Computed values

Crystal, Space group, System, Theory, Remark, Result
ordered AlAs₀.₅P₀.₅, "P4̄m2, No. 115", "P vacancy, in the growth that favours it most", r2SCAN with HSE06 band edges, further charges may be stable, E_form at the VBM (q = +3) 1.02 eV; E_form at the VBM (q = +2) 1.41 eV; E_form at the VBM (q = +1) 1.73 eV; E_form at the VBM (q = 0) 3.24 eV; E_form at the VBM (q = -1) 4.85 eV
Ruddlesden–Popper Nd₂O₅S₂Ti₂, -, "Fe substitutional on Ti, in the growth that favours it most", r2SCAN with HSE06 band edges, further charges may be stable, E_form at the VBM (q = -1) 2.20 eV; E_form at the VBM (q = -2) 3.70 eV